r2SCAN run on chalcostibite CuSbS2 in Pnma, Ru substituting for Cu, 1 in 8 finished: length of lattice vector a = 6.143 angstrom, lattice parameter b = 3.836 angstrom, unit-cell parameter c = 14.13 angstrom, ⟨d⟩ from the doped site to its 4 NNs = 2.362 angstrom, relative change in mean atomic volume = -0.957 %
r2SCAN run on TiRh2Ni in P4/mmm, palladium dopant on a nickel site, 1 in 8 finished: length of lattice vector a = 3.833 angstrom, unit-cell parameter c = 3.613 angstrom, ⟨d⟩ from the doped site to its 12 NNs = 2.697 angstrom, relative change in mean atomic volume = 1.049 %
r2SCAN run on Ba4CaAl5Sn in P-6m2, Bi substituting for Sn, 1 in 4 finished: length of lattice vector a = 5.960 angstrom, unit-cell parameter c = 11.01 angstrom, ⟨d⟩ from the doped site to its 5 NNs = 3.540 angstrom, relative change in mean atomic volume = 0.122 %
PBEsol run on Y3PTe2, slab model of the (10-10) surface, about 11 Å thick (on the ordered crystal's own axes) finished: length of lattice vector a = 4.127 angstrom, lattice parameter b = 10.57 angstrom, mean nearest-neighbour distance = 2.832 angstrom, separation of the outermost nuclei along the surface normal = 9.855 angstrom
r2SCAN run on Cd2SeTe in Pmm2 finished: length of lattice vector a = 4.500 angstrom, lattice parameter b = 4.500 angstrom, unit-cell parameter c = 18.92 angstrom
r2SCAN run on L12 Pd3Sn in Pm-3m, zinc dopant on a palladium site, 1 in 24 finished: length of lattice vector a = 4.000 angstrom, ⟨d⟩ from the doped site to its 12 NNs = 2.810 angstrom, relative change in mean atomic volume = -0.177 %
r2SCAN run on LaCoGeN in P4/nmm finished: length of lattice vector a = 3.857 angstrom, unit-cell parameter c = 8.530 angstrom, mass density = 7.446 g/cm3, mean nearest-neighbour distance = 2.147 angstrom, closest atom–atom distance = 1.934 angstrom
r2SCAN run on Y3Au2Al3 in P31m, palladium dopant on a gold site, 1 in 6 finished: length of lattice vector a = 7.245 angstrom, unit-cell parameter c = 3.921 angstrom, ⟨d⟩ from the doped site to its 9 NNs = 2.898 angstrom, relative change in mean atomic volume = -0.646 %
r2SCAN run on WRu12 in Im-3, gold dopant on a ruthenium site, 1 in 24 finished: length of lattice vector a = 7.196 angstrom, ⟨d⟩ from the doped site to its 11 NNs = 2.737 angstrom, relative change in mean atomic volume = 0.918 %
r2SCAN run on CrMn5Fe2 in I4/mmm (remark: doubtful: the cell may not be fully relaxed) finished: length of lattice vector a = 5.695 angstrom, unit-cell parameter c = 6.186 angstrom
r2SCAN run on Al3PSb2 in Pm, tin dopant on an antimony site (site 4 of 4), 1 in 16 finished: length of lattice vector a = 7.326 angstrom, lattice parameter b = 4.155 angstrom, unit-cell parameter c = 10.31 angstrom, ⟨d⟩ from the doped site to its 4 NNs = 2.642 angstrom, relative change in mean atomic volume = 0.044 %
r2SCAN run on LaAuAsH in P3m1 finished: length of lattice vector a = 4.370 angstrom, unit-cell parameter c = 4.558 angstrom
r2SCAN run on Mg2Cd2S3Te in Cmmm finished: length of lattice vector a = 7.841 angstrom, lattice parameter b = 11.08 angstrom, unit-cell parameter c = 3.916 angstrom
r2SCAN run on hexagonal-diamond Ge in P63/mmc, Au substituting for Ge, 1 in 48 finished: length of lattice vector a = 3.986 angstrom, unit-cell parameter c = 6.645 angstrom, ⟨d⟩ from the doped site to its 4 NNs = 2.463 angstrom, relative change in mean atomic volume = 0.319 %
r2SCAN run on In2Si2O7 in Fd-3m, Co substituting for Si, 1 in 8 finished: length of lattice vector a = 9.457 angstrom, ⟨d⟩ from the doped site to its 6 NNs = 1.869 angstrom, relative change in mean atomic volume = 0.807 %
r2SCAN run on RuFeCoGa in F-43m, nickel dopant on a cobalt site, 1 in 8 finished: length of lattice vector a = 5.845 angstrom, ⟨d⟩ from the doped site to its 8 NNs = 2.549 angstrom, relative change in mean atomic volume = -0.005 %